At the r2SCAN+rVV10 level, a surface Ni atom (bonded to 6 Al and 4 Ni, and to Ta of the adsorbate; 0.1 Å below the adsorbate-free surface's top heavy atom) beside intact adsorbed TaF5 on bare NiAl(110) surface (coverage 1.08 per nm²) shows a shortest Ni-Al bond distance of 2.42 Å, a longest Ni–Al bond length of 2.53 Å, a Ni-Ni bond length (min) of 2.78 Å, a largest bond length d(Ni–Ni) of 2.90 Å and an interatomic distance of the Ni-Ta bond (substrate to adsorbate) of 2.48 Å.